We ran DFT (PBEsol) on the band of the torsion of OH bonded to Si (one mode per cell) at the reacting site before the step O-H* + O-Ru(EtCp)* → (O)2Ru* + EtCpH (earlier: Ru(EtCp)(dmpd) binds at O-H and loses dmpd as Hdmpd; dmpd = 2,4-dimethylpentadienyl) on amorphous SiO2 with 4.1 OH per nm² (1.5 nm² cell) (remark: not checked against measurements; one small patch, and a learned potential made the glass) and found that its IR band intensity per simulation cell (electric field along the surface normal) is 3.2 km/mol.